Simulation summary

intermetallic Nb3Co8Pt [P3m1], Hf_Nb defect (next to 12 Co, 1 Nb and 3 Pt), substitution level 1/9
functional: DFT-PBEsol
remark: not the ground state
a-axis lattice constant: 4.679 Å
c-axis length: 7.666 Å
doped-site bond distance d_avg, averaged over the 16 nearest neighbours: 2.793 Å
atomic volume change ΔΩ/Ω0: 0.559 %

tin germanide Sn2Ge3 [Cm], Bi_Sn defect (site 1 of 4), substitution level 1/12
functional: DFT-r2SCAN
a-axis lattice constant: 7.441 Å
unit cell dimension b: 4.292 Å
c-axis length: 17.76 Å
doped-site bond distance d_avg, averaged over the 4 nearest neighbours: 2.816 Å
atomic volume change ΔΩ/Ω0: 1.661 %

intermetallic MnRh4NiGa2 [P4/mmm], Co_Ni defect, substitution level 1/4
functional: DFT-r2SCAN
a-axis lattice constant: 4.230 Å
c-axis length: 5.974 Å
doped-site bond distance d_avg, averaged over the 8 nearest neighbours: 2.573 Å
atomic volume change ΔΩ/Ω0: 0.167 %

MnAsSe4 [C2/m]
functional: rVV10
a-axis lattice constant: 11.76 Å
unit cell dimension b: 3.659 Å
c-axis length: 6.437 Å
density ρ: 5.409 g/cm^3
mean NN distance: 2.518 Å
interaxial angle β in the conventional cell: 98.76 degrees

δ-Al3Ni2, Mo_Ni defect, substitution level 1/12
functional: DFT-r2SCAN
a-axis lattice constant: 4.041 Å
c-axis length: 4.915 Å
doped-site bond distance d_avg, averaged over the 11 nearest neighbours: 2.612 Å
atomic volume change ΔΩ/Ω0: 2.895 %

iron tin carbide Fe3SnC [Pm-3m], As_Sn defect, substitution level 1/8
functional: DFT-PBEsol
a-axis lattice constant: 3.771 Å
doped-site bond distance d_avg, averaged over the 12 nearest neighbours: 2.596 Å
atomic volume change ΔΩ/Ω0: -0.900 %

intermetallic HfTiZn2 [P4/mmm], Sc_Ti defect, substitution level 1/8
functional: DFT-r2SCAN
a-axis lattice constant: 3.211 Å
c-axis length: 6.435 Å
doped-site bond distance d_avg, averaged over the 8 nearest neighbours: 2.748 Å
atomic volume change ΔΩ/Ω0: 1.116 %

Sn4Ge3Si9 [Pm], In_Sn defect (next to 2 Si and 2 Sn), substitution level 1/8
functional: DFT-r2SCAN
a-axis lattice constant: 7.091 Å
unit cell dimension b: 4.040 Å
c-axis length: 13.53 Å
doped-site bond distance d_avg, averaged over the 4 nearest neighbours: 2.628 Å
atomic volume change ΔΩ/Ω0: -0.170 %